First-principles data

A neutral H interstitial in InAl6P4As3 in R3m (42-atom cell) was studied in DFT-LDA, where its theoretical widest gap near the Fermi level equals 1.454 eV and its theoretical gap between filled and empty levels equals 0.000 eV.

A neutral Mg vacancy (next to 12 Mg) in Mg14NbBi in P-6m2 (48-atom cell) was studied in r2SCAN meta-GGA, where its density of states within about 0.4 eV of the Fermi level equals 0.453 states/eV per atom.

The (110) surface of YSc2Ni3 in P4/mmm (6.8 Å film) was studied in HSE06 hybrid DFT, where its theoretical band gap equals 0.00 eV.

the Sc2AgGa2(010) surface in C2/m (8.5 Å thick layer) was studied in DFT (PBEsol), where its work function equals 4.03 eV.

the RhNi(100) surface in I4_1/amd (7.2 Å thick layer) was studied in DFT (PBEsol), where its mean distance to the nearest neighbour equals 2.498 Å, its distance between the film's outermost nuclei equals 5.278 Å and its shortest distance between two atoms equals 2.488 Å.

Within BEEF-vdW, rhodium substituting for cobalt (Rh_Co) in La5CoSn in P4/mmm (1/4 substitution) is found to have a density of states within about 0.4 eV of the Fermi level of 1.290 states/eV per atom.

Within r2SCAN meta-GGA, Mg3Al2Cd16Te21 in Cm (far pair) is found to have a lattice constant a of 8.020 Å, a lattice constant b of 13.96 Å, a lattice constant c of 26.38 Å and a shortest distance between the two Al atoms of 7.864 Å.

Fe5GaAl4 in P4/mmm was studied in DFT (PBEsol), where its density of states within about 0.2 eV of the Fermi level equals 1.067 states/eV per atom, its spin polarisation near the Fermi level equals -72.27 %, its shear modulus (Hill average) equals 106.9 GPa, its Young's modulus (Hill average) equals 270.4 GPa, its elastic constant C11 equals 275.8 GPa and its elastic constant C12 equals 147.6 GPa.

Within HSE06 hybrid DFT, the (110) surface of TiVZn4 in P4/mmm (3.8 Å film) is found to have a theoretical band gap of 0.00 eV.

A neutral vacant rubidium site (Va_Rb) in Rb2AgAuH6 in I4/mmm (pure-element reservoirs, 40-atom supercell) was studied in AM05 (remark: doubtful: it includes the strain energy of another functional's geometry), where its formation energy equals 3.42 eV.

HfTa2TiSi2 in Pmc21 was studied in AM05, where its volume equals 16.1 Å³/atom.

Within DFT-LDA, TaSi2 in P3_212 is found to have a density of states within about 0.4 eV of the Fermi level of 0.303 states/eV per atom.

A neutral vacant oxygen site (Va_O) (site 9 of 10) in TaNb3O10 in P1 (28-site supercell) was studied in HSE06 hybrid DFT, where its theoretical widest gap near the Fermi level equals 2.069 eV and its theoretical gap between filled and empty levels equals 1.324 eV.

Within MACE-MPA-0 (machine-learned potential), the MgGa2Te4(101) surface in I-42m (10.7 Å thick layer) is found to have a surface energy of 0.24 J/m2.

Mg2Cd3S2Se3 in Cm was studied in HISS, where its theoretical band gap equals 2.54 eV.

Within rev-vdW-DF2, Zr7TiCo4 in P1 (middle pair) is found to have a density of states within about 0.4 eV of the Fermi level of 1.141 states/eV per atom.

Zr3Ir2AuAl3 in P-62m was studied in PET-MAD-S 1.6 (machine-learned potential), where its formation energy equals -0.90 eV/atom.

Zinc substituting for aluminum (Zn_Al) in SrTaIr2Al in I-4m2 (1/5 substitution) was studied in MACE-MPA-0 (machine-learned potential), where its substitution energy equals 1.12 eV.

A 2D slab of TiSnS3Se was studied in HSE06 hybrid DFT (remark: doubtful), where its electron affinity equals 6.21 eV.

Within r2SCAN+D3(BJ), P substituting for As in K2NaInAs2 in C2/c (1 in 8) (remark: doubtful: it includes the strain energy of another functional's geometry) is found to have a substitution energy of 0.23 eV.

Within r2SCAN+SOC, SnSi5C4Ge2 in Pm is found to have a density of states within about 0.4 eV of the Fermi level of 0.150 states/eV per atom.

Y2RhNiAl in Imm2 was studied in DFT (PBEsol), where its elastic Debye temperature equals 294.4 K.

Within HSE06 hybrid DFT, the Hf5Te4(110) surface in I4/m (7.5 Å thick layer) is found to have a density of states within about 0.2 eV of the Fermi level of 0.189 states/eV per atom.

CdBiAsO5 in P-1 was studied in MACE-MPA-0 (machine-learned potential), where its volume equals 15.4 Å³/atom.